Computed values

## AgCr4NiTe8 [F-43m]
PBEsol results
lowest zone-center optical phonon frequency (negative if imaginary): 61.15 cm⁻¹

## B2PSb [R3m], at 12 GPa
PET-OMAD-S (machine-learned potential) results
cell volume per atom: 13.4 A^3/atom

## Ga4InMgS8 [F-43m, no. 216], -2% [111] uniaxial strain
HSE06 results
calculated energy band gap: 0.00 eV

## Cd2SeTe [R3m], +2% uniaxial strain along [0001], other dimensions held
bond-order (force field) results
E_strained − E_unstrained: 2.732 meV per atom
applied uniaxial stress (σ > 0 for tension): 1.385 GPa